Calculated properties

C10H12MnO4P (P-1) | r2SCAN + SOC | r2SCAN gap with the coupling 3.36 eV
Ni9LaCa2 (R-3m) | DFT-r2SCAN | field gradient Vzz (Ca) 0.03 ×10²¹ V/m² | field gradient Vzz (La) 9.70 ×10²¹ V/m² | field gradient's asymmetry (La) 0.00 | quadrupole coupling size (La) 48.3 MHz | highest NQR line (La) 10.3 MHz
Al7Ga2Y3 (Cmmm) | DFT-r2SCAN | nearest neighbours (Al–Al) 2.45 Å | nearest neighbours (Ga–Al) 2.46 Å | nearest neighbours (Y–Al) 2.95 Å | nearest neighbours (Y–Ga) 3.18 Å
Hf3Fe2Zn (P4/mmm) | DFT-r2SCAN | nearest neighbours (Hf–Fe) 2.70 Å | nearest neighbours (Hf–Zn) 2.85 Å
PuTlGeS3 (P2_1/m) | r2SCAN+rVV10 | nearest neighbours (Ge–S) 2.34 Å | nearest neighbours (Pu–S) 2.75 Å | nearest neighbours (Tl–S) 3.04 Å
IrLiKCl6 (P-31c) | r2SCAN+rVV10 | nearest neighbours (Ir–Cl) 2.33 Å | nearest neighbours (Li–Cl) 2.51 Å | nearest neighbours (K–Cl) 3.07 Å
UNa4Te5 (I4/m) | r2SCAN+rVV10 | field gradient Vzz (Na) 0.47 ×10²¹ V/m² | field gradient's asymmetry (Na) 0.60 | quadrupole coupling size (Na) 1.19 MHz | highest NQR line (Na) 0.629 MHz
ZnIrCa4 (C2/c) | DFT-r2SCAN | unscreened plasma energy of free electrons 2.68 eV | least unscreened plasma energy over polarisations 2.31 eV | lowest plasmon 10.14 eV | plasmonic quality −ε1/ε2 at 633 nm 0.73 | sunlight absorbed by an opaque piece 37 % | daylight through a 10 nm film 43 %
ordered Ta0.75Nb0.25Mo2 (Immm) | DFT-r2SCAN | interband ε2 (0.5 eV) 45 | interband ε2 (0.75 eV) 40 | interband ε2 (1 eV) 44 | interband ε2 (1.25 eV) 36 | interband ε2 (1.5 eV) 31 | interband ε2 (2 eV) 24
NpScBa2Se6 (P2_1/c), Np-237 Moessbauer spectrometry | r2SCAN+rVV10 | isomer shift against NpAl2 (Np) -14 mm/s
K2FeGeTe4 (I-42m) | r2SCAN+rVV10 | field gradient Vzz (K) 1.81 ×10²¹ V/m² | field gradient's asymmetry (K) 0.07 | quadrupole coupling size (K) 2.64 MHz | highest NQR line (K) 1.32 MHz | field gradient Vzz (Fe) 12.5 ×10²¹ V/m² | field gradient's asymmetry (Fe) 0.62
NiSc2GeO6 (R3) | r2SCAN+U | mean Bader charge (Ni) 1.33 e | mean Bader charge (Sc) 2.12 e | mean Bader charge (Ge) 2.51 e | mean Bader charge (O) -1.34 e